First-principles data

compound, functional, remark, ΔE_seg (this site minus the equivalent site at 4.3 Å depth) [eV]
Nb in place of one Ni atom 1.4 Å below the Al-terminated NiAl(100) surface, BEEF-vdW on rescaled rev-vdW-DF2 geometries, "the same calculation in rev-vdW-DF2 missed its lab check on pure metals; metastable, as a structure with a displaced host atom lies lower", -0.98